DFT results

According to HSE06-D3(BJ) on r²SCAN+rVV10 geometries, one H2O molecule on free-standing monolayer 1H-WS2 with two S vacancies, one in each face and as close as they can be (dissociated and chemisorbed) (remark: one such state, which may not be the lowest) has a calculated gap between the filled and empty levels at Γ (in a periodic sheet of 79 atoms) of 1.24 eV.
According to HSE06-D3(BJ) on r²SCAN+rVV10 geometries, one H2 molecule on free-standing monolayer 1H-MoS2 with one S vacancy in the upper face (dissociated and chemisorbed) (remark: one such state, which may not be the lowest) has a calculated gap between the filled and empty levels at Γ (in a periodic sheet of 80 atoms) of 1.60 eV.
At the HSE06-D3(BJ) on r²SCAN+rVV10 geometries level, one H2O molecule on free-standing monolayer h-BN with a ten-atom hole (two fused rings) whose 8 rim atoms each carry one H (the relaxed defect's two sides differ, and one is called the upper, in its physisorption well on the upper side) (remark: the molecule can also react with the sheet) shows a calculated gap between the filled and empty levels at Γ (in a periodic sheet of 94 atoms) of 5.44 eV.
At the HSE06-D3(BJ) on r²SCAN+rVV10 geometries level, a single Br atom on a freestanding h-BN monolayer with one N vacancy (the relaxed defect's two sides differ, and one is called the upper, where it lands from below) shows a calculated gap between the filled and empty levels at Γ (in a periodic sheet of 71 atoms) of 5.04 eV.
According to HSE06-D3(BJ) on r²SCAN+rVV10 geometries, one N2 molecule on free-standing pristine hexagonal bilayer SiO2 (in its physisorption well) has a calculated gap between the filled and empty levels at Γ (in a periodic sheet of 84 atoms) of 7.35 eV.
According to HSE06-D3(BJ) on r²SCAN+rVV10 geometries, free-standing monolayer 1H-WSe2 with one Se vacancy in the upper face (in a periodic sheet of 80 atoms) has a calculated gap between the filled and empty levels at Γ of 1.74 eV.
According to HSE06-D3(BJ) on r²SCAN+rVV10 geometries, atomic helium (one atom) on a free-standing pristine two-layer sheet of hexagonal SiO2 (translocation transition state) has a calculated gap between the filled and empty levels at Γ (in a periodic sheet of 84 atoms) of 7.37 eV.
At the HSE06-D3(BJ) on r²SCAN+rVV10 geometries level, one He atom on free-standing pristine monolayer 1T-PtSe2 (at the bottom of the physisorption potential well) shows a calculated gap between the filled and empty levels at Γ (in a periodic sheet of 48 atoms) of 1.93 eV.
According to HSE06-D3(BJ) on r²SCAN+rVV10 geometries, one He atom on free-standing pristine monolayer InSe (at the bottom of the physisorption potential well) has a calculated gap between the filled and empty levels at Γ (in a periodic sheet of 64 atoms) of 2.51 eV.
According to HSE06-D3(BJ) on r²SCAN+rVV10 geometries, a free-standing 1H-MoS2 monolayer with one top-face S monovacancy and a single Ar atom on the sheet (in its physisorption well on the upper side) has a calculated gap between the filled and empty levels at Γ (in a periodic sheet of 80 atoms) of 1.72 eV.
At the HSE06-D3(BJ) on r²SCAN+rVV10 geometries level, atomic neon (one atom) on free-standing pristine ML 1H-MoSe2 (at the bottom of the physisorption potential well) shows a calculated gap between the filled and empty levels at Γ (in a periodic sheet of 81 atoms) of 1.92 eV.
According to HSE06-D3(BJ) on r²SCAN+rVV10 geometries, atomic neon (one atom) on a free-standing pristine two-layer sheet of hexagonal SiO2 (translocation transition state) has a calculated gap between the filled and empty levels at Γ (in a periodic sheet of 84 atoms) of 7.36 eV.
According to HSE06-D3(BJ) on r²SCAN+rVV10 geometries, one Ne atom on free-standing pristine monolayer 1T-PtSe2 (translocation transition state) (remark: bonds of the sheet break open) has a calculated gap between the filled and empty levels at Γ (in a periodic sheet of 48 atoms) of 0.99 eV.
According to r²SCAN+rVV10, one He atom on free-standing monolayer 1T-HfS2 with one S vacancy in the upper face (in its physisorption well on the upper side) has a calculated gap between the filled and empty levels at Γ (in a periodic sheet of 47 atoms) of 0.17 eV.
At the HSE06-D3(BJ) on r²SCAN+rVV10 geometries level, atomic argon (one atom) on free-standing pristine ML 1H-MoSe2 (translocation transition state) shows a calculated gap between the filled and empty levels at Γ (in a periodic sheet of 81 atoms) of 0.96 eV.
At the HSE06-D3(BJ) on r²SCAN+rVV10 geometries level, one Ar atom on free-standing monolayer h-BN with a ten-atom hole (two fused rings) whose 8 rim atoms each carry one H (the relaxed defect's two sides differ, and one is called the upper, in its physisorption well on the upper side) shows a calculated gap between the filled and empty levels at Γ (in a periodic sheet of 94 atoms) of 5.63 eV.
At the HSE06-D3(BJ) on r²SCAN+rVV10 geometries level, one He atom on free-standing monolayer 1H-MoS2 with two S vacancies, one in each face and as close as they can be (at the bottom of the physisorption potential well) shows a calculated gap between the filled and empty levels at Γ (in a periodic sheet of 79 atoms) of 1.68 eV.
According to HSE06-D3(BJ) on r²SCAN+rVV10 geometries, one Ne atom on free-standing pristine monolayer 1H-WS2 (in its physisorption well) has a calculated gap between the filled and empty levels at Γ (in a periodic sheet of 81 atoms) of 2.32 eV.
At the HSE06-D3(BJ) on r²SCAN+rVV10 geometries level, one Se atom on free-standing monolayer h-BN with a divacancy (position: landing site) (remark: bonds of the sheet break open) shows a calculated gap between the filled and empty levels at Γ (in a periodic sheet of 70 atoms) of 3.52 eV.